m-hafnium oxide, Cd replacing Hf, μ_tot(q = +1) = 1 μB, μ_tot(q = 0) = 0 μB / HSE (remark: the same atoms are lower as another defect; such energies were too low in their lab check) / vertical emission energy for radiative electron capture at charge state +1 3.81 eV